Computed values

At the r2SCAN level, MnAl (C2/m, monoclinic) shows a formation energy from the elements of -0.30 eV per atom. In experiments on MnAl (phase not stated), the formation enthalpy is -43.4 kJ/mol.
According to r2SCAN, the (211) surface of BaCdH4 (Pnma) (remark: perhaps lowered by a distortion) has a surface energy σ of 0.35 J m-2.
At the HSE06 level, LiCu<sub>3</sub>TiS<sub>4</sub> (P-43m, cubic) shows an atomic volume of 18.7 Å^3/atom.
According to r2SCAN, interstitial H in Fe7Sn (Im-3m) has a H-induced change in net cell magnetic moment (one atom added) of 0.38 Bohr magnetons and a decrease in total magnetic moment on adding one H atom of -0.38 Bohr magnetons.
At the r2SCAN level, NaLi<sub>11</sub>Cu<sub>6</sub>Sn<sub>5</sub>Ge (P3m1, trigonal) shows a calculated band gap of 0.00 eV.
According to r2SCAN+rVV10, MgBe<sub>2</sub>Te<sub>3</sub> (Cmc2<sub>1</sub>, orthorhombic) has a formation energy from the elements of -0.62 eV per atom.
According to PBEsol, CsTh<sub>2</sub>Te<sub>3</sub> (P-3m1, trigonal) has a theoretical density of 7.50 g cm⁻³, a formation energy with respect to competing phases of 32 meV/atom and a D(E<sub>F</sub>) of 0.50 per eV per atom.
At the HSE06 level, RhAgHgSn (F-43m, cubic) shows a calculated band gap of 0.00 eV.
At the r2SCAN level, La<sub>6</sub>PtGa<sub>2</sub> (P-62m, hexagonal) shows an atomic volume of 29.6 Å^3/atom.
At the r2SCAN level, Co<sub>3</sub>AlSi<sub>5</sub> (C2/c, monoclinic) shows a net magnetization of 0.00 Bohr magnetons per atom.
At the r2SCANh level, Cu15IrB16S32 (P-4) shows a calculated band gap of 1.49 eV.
According to HSE06, GeSi<sub>2</sub>O<sub>6</sub> (P3<sub>2</sub>, trigonal) has a calculated band gap of 6.57 eV.